First-principles data

Br3 Pd1 (C2/m, #12), freestanding sheet, 2 layers
functional: TASK
theoretical E_g: 0.00 eV

Cd4 S2 Se1 Te1 (Cm, #8)
functional: r²SCANh
theoretical E_g: 1.38 eV